First-principles data

Task: estimate the r2SCAN+D3(BJ)-ATM result for the Sc2CuS(001) surface [Cmcm] (11.2 Å film).
Answer: work function 3.3 eV

Q: What does DFT-PBEsol give for the RuSbAs(110) surface [P21/c] (12.4 Å film)?
A: The work function is 4.6 eV.

Q: What does DFT-r2SCAN give for a thin (100)-oriented layer of TiPd2Sn (about 8 Å thick ({110} on the underlying tetragonal axes), with Rh for the outermost Pd) (remark: doubtful)?
A: The work function is 4.1 eV.

Task: estimate the DFT-r2SCAN result for a thin (100)-oriented layer of VRh2 (about 10 Å thick, with Pt for the outermost Rh).
Answer: work function 4.8 eV

Q: What does r2SCAN+SOC give for the Zr2MoAu(110) surface [P4/mmm] (9.6 Å film)?
A: The work function is 4.2 eV.

Q: What does DFT-r2SCAN give for the (10-10) surface of ScAu2Zn2Ga [P-3m1] (11.6 Å film)?
A: The work function is 4.5 eV.

Q: What does DFT-r2SCAN give for the (11-20) surface of Y2CuAl3 [P3m1] (8.9 Å film)?
A: The work function is 3.9 eV.

Q: What does DFT-PBEsol give for the RuAgCu2(11-20) surface [P3m1] (6.6 Å film)?
A: The work function is 4.5 eV.

Q: What does HSEsol+SOC give for the (110) surface of LaYRuCu [F-43m] (7.3 Å film)?
A: The work function is 3.2 eV.

Task: estimate the DFT-HSE06 result for the (11-20) surface of CoNiSn4 [R-3m] (4.3 Å film).
Answer: work function 4.4 eV

Task: estimate the DFT-PBEsol result for the (10-10) surface of SrNiCu2 [R-3m] (5.9 Å film).
Answer: work function 3.6 eV

Task: estimate the DFT-HSE06 result for the Pd3Se(110) surface [Cmcm] (13.6 Å film).
Answer: work function 5.0 eV

Task: estimate the DFT-PBEsol result for the Rh4Co5(100) surface [I4/mmm] (7.7 Å film).
Answer: work function 4.7 eV

Task: estimate the DFT-HSE06 result for the Pt5Zn2Al(100) surface [Pbam] (5.4 Å film).
Answer: work function 4.8 eV

Task: estimate the DFT-r2SCAN result for the Ta5VMo4(101) surface [P4/mmm] (9.4 Å film).
Answer: work function 3.8 eV

Task: estimate the DFT-r2SCAN result for the (111) surface of Hf6Al2N [Fm-3m] (5.0 Å film).
Answer: work function 4.3 eV

Q: What does DFT-HSE06 give for a thin (110)-oriented layer of Sc2HfCu (about 9 Å thick (on the ordered crystal's own axes), with Mn for the outermost Cu)?
A: The work function is 3.5 eV.

Task: estimate the optPBE-vdW result for the Y2NiGe6(010) surface [Amm2] (7.9 Å film).
Answer: work function 4.3 eV

Q: What does DFT-r2SCAN give for the Y7Pt2Se2(010) surface [Imm2] (7.5 Å film)?
A: The work function is 3.5 eV.

Q: What does MGGAC give for the Pd8AuIn2(001) surface [Immm] (12.0 Å film)?
A: The work function is 4.8 eV.

Q: What does DFT (LDA) give for the ScNiSn(110) surface [F-43m] (10.8 Å film)?
A: The work function is 3.8 eV.

Task: estimate the DFT-PBEsol result for a thin (001)-oriented layer of NiAu (about 14 Å thick, with Ag for the outermost Au).
Answer: work function 4.4 eV

Task: estimate the DFT-PBEsol result for the Ti3W2Zn(110) surface [P4/mmm] (6.7 Å film).
Answer: work function 4.7 eV

Task: estimate the DFT-HSE06 result for the Mg5Sb(100) surface [Cmmm] (6.6 Å film).
Answer: work function 3.8 eV

Task: estimate the DFT-HSE06 result for a thin (110)-oriented layer of Sc3AuAl2 (about 10 Å thick, with Zn for the outermost Al) (remark: doubtful: this k-mesh is coarse for a metal).
Answer: work function 3.7 eV

Q: What does DFT-r2SCAN give for the (110) surface of Zr5VRu4 [P4/mmm] (4.6 Å film) (remark: not the ground state; doubtful)?
A: The work function is 3.9 eV.

Q: What does DFT-PBEsol give for the NbNiGe(100) surface [Pnma] (9.4 Å film)?
A: The work function is 4.8 eV.

Q: What does DFT-HSE06 give for the FeCu2Al4(101) surface [I4/mmm] (3.8 Å film)?
A: The work function is 4.4 eV.

Task: estimate the DFT-r2SCAN result for the BaBi3(111) surface [Pm-3m] (8.8 Å film).
Answer: work function 3.4 eV

Q: What does r2SCAN+D3(BJ) give for the Au3CuIn2Sn6(10-10) surface [P-3m1] (7.6 Å film)?
A: The work function is 4.2 eV.

Task: estimate the rev-vdW-DF2 result for the Li2CuSn2(101) surface [I41/amd] (8.6 Å film).
Answer: work function 3.8 eV

Q: What does DFT (LDA) give for the Sc3Pt2(10-10) surface [P-3m1] (11.8 Å film)?
A: The work function is 4.0 eV.